Calculated properties

[MACE-MPA-0 (machine-learned potential)] lithium zinc orthophosphate (LiZnPO4) (I-4, no. 82), under uniaxial strain of +1% in the [100] direction: energy difference ΔE with respect to the unstrained lattice = 0.241 meV atom⁻¹, uniaxial tensile stress (negative in compression) = 0.632 GPa
[r2SCAN] α-vanadia (Pmmn, no. 59), under uniaxial strain of +3% in the [010] direction: lowest optical phonon frequency at Γ (imaginary shown as negative) = 69.92 cm^-1
[r2SCAN] Al4GaInP2As4 (Cm, no. 8), (100) biaxial strain, ε = +3%: theoretical direct band gap = 1.584 eV
[LDA] Al2In2PSb3 (R3m, no. 160), (0001) biaxial strain, ε = -3%: electronic DOS in a window of about ±0.2 eV centered on the Fermi energy = 0.086 states/eV per atom
[HSE06] In3RhPd5Gd3 (Imm2, no. 44): E_form = -0.9 eV atom⁻¹
[vdW-DF3-opt1] zinc-blende ZnSe, shear strain of +3.6% between the [110] and [001] directions: energy difference ΔE with respect to the unstrained lattice = 3.574 meV atom⁻¹, shear stress component = 1.405 GPa
[SevenNet-0 (machine-learned potential)] PtRh2Co (I-4m2, no. 119), in the RuRh2Pt lattice (remark: without LO-TO splitting): highest Γ-point phonon frequency = 142 cm^-1
[r2SCAN] ZrHf2Se4S2 (Cm, no. 8): theoretical E_g = 1.0 eV
[PBEsol+SOC] In2Au (Fm-3m, no. 225): electronic DOS in a window of about ±0.2 eV centered on the Fermi energy = 0.351 states/eV per atom, average electron speed at the Fermi level = 11.07 10⁵ m/s
[HSE06] Al2ScN3 (I-4m2, no. 119), P = 10 GPa: theoretical direct band gap = 3.644 eV
[RS-DDH] In5P4Sb (Cm, no. 8): theoretical direct band gap = 0.537 eV
[PBEsol+DMFT] Rh3Fe2MnZr6 (Cmmm, no. 65): largest persistent d-electron local moment in the paramagnet = 0.698 μB, largest equal-time local magnetic moment of any d shell = 1.857 μB, quasi-particle mass in units of the bare band mass = 1.607